Simulation summary

With r2SCAN on r2SCAN+rVV10 geometries, we obtain for a surface F atom (bonded to 2 Hf; level with the adsorbate-free surface's top heavy atom; one of 2 alike) beside intact adsorbed HfCp(NMe2)3 on surface-fluorinated (-111)-oriented monoclinic HfO2 (fluorine areal density 18.3 nm⁻²) (0.76 nm⁻² coverage) (remark: the surface is metastable, as it has a lower form; a bond of the surface opens) a Bader effective charge of fluorine in the ground state of -0.74 e, a Bader charge of F with the core hole (hole charge included) of 0.00 e and a difference between the highest and lowest initial-state F 1s shifts of like atoms of 0.29 eV.